Computed values

MN15-L gives Ti₂FeIr₂PdAl₂ (P-4m2, tetragonal) ((001) biaxial strain, ε = +1%) a calculated band-gap energy of 0.00 eV.

B1WC predicts that MgCdZn₂S₄ (R3m, rhombohedral) has a calculated band-gap energy of 2.67 eV.

HSE06 predicts that Cu₂SiSe₂Te (Imm2, orthorhombic) (fixed Cu₂GeSe₂Te cell) has a calculated band-gap energy of 0.90 eV.

HSE06 gives LaRhF₆ (R-3, rhombohedral) (fixed YRhF₆ cell) a calculated band-gap energy of 4.57 eV.

HSE06 predicts that TiVCr₄ (F-43m, cubic) (fixed TiTaCr₄ cell) has a calculated band-gap energy of 0.00 eV.

r2SCAN predicts that NaAgPo (P4/nmm, tetragonal) (remark: doubtful: the gap is so narrow that the bands may be crossed or inverted) has a calculated band-gap energy of 0.10 eV.

vdW-DF3-opt2 gives methane (I-43m, cubic) (P = 0.5 GPa) a calculated band-gap energy of 7.71 eV.

r²SCAN0 predicts that cesium nitrate (Pmmn, orthorhombic) ((100) biaxial strain, ε = +1%) has a calculated band-gap energy of 6.34 eV.

HSE12s gives SrMgHfPt2 (I-4m2) a calculated band-gap energy of 0.00 eV.

MS2 predicts that InGa₂P₃ (I-4m2, tetragonal) ((001) biaxial strain, ε = +2.4%) has a calculated band-gap energy of 1.46 eV.

LDA+U+SOC predicts that SrAg₄Sb₂ (R-3m, rhombohedral) has a calculated band-gap energy of 0.00 eV.

evGW0@r²SCAN gives CsYHgBr₆ (P312, trigonal) (P = 1 GPa) a calculated band-gap energy of 4.34 eV.

HSEsol+SOC gives BaAg₅ (P6/mmm, hexagonal) a calculated band-gap energy of 0.00 eV.

PBE0 gives CdInGaTe₂S₂ (P1, triclinic) (fixed ZnInGaTe₂S₂ cell) a calculated band-gap energy of 2.52 eV.

r²SCAN+SOC predicts that tantalum arsenide (I4₁md, tetragonal) ([001] axis strained uniaxially by +0.5%) has a calculated band-gap energy of 0.00 eV.

HSE06 predicts that Ti3Cu2Al3 (P3m1) has a calculated band-gap energy of 0.00 eV.